With r2SCAN, we obtain for cleavage along a (100) plane doped with Bi at Si sites in cubic silicon (Si) (Fd-3m, cubic) (Bi areal density 1.69 nm⁻², i.e. 1 per 4 in-plane primitive cells, uncharged cell, interlayer spacing 1.36 Å at the cut) (remark: not checked against measurements) a change in rigid work of separation per Bi atom relative to the pure crystal of -3.79 eV, an ideal cleavage strength (rigid separation) of 29.2 GPa and a relative shift of the maximum traction from the pure-crystal value of -13.5 %.